With DFT-HSE06, we obtain for ordered K0.5Na0.5HgBr3 (11-20) in R-3 (film thickness 3.6 Å) a calculated band-gap energy of 4.08 eV.
Calculations on ordered Zr0.5Ti0.5SiTe in P4mm with SOGGA yield a calculated band-gap energy of 0.00 eV.
With optB88-vdW, we obtain for Cu2HfSe2Te in C2/m a calculated band-gap energy of 0.41 eV.
Calculations on Y3Sc2 (001) in C2/c (film thickness 8.3 Å) with HISS yield a calculated band-gap energy of 0.00 eV.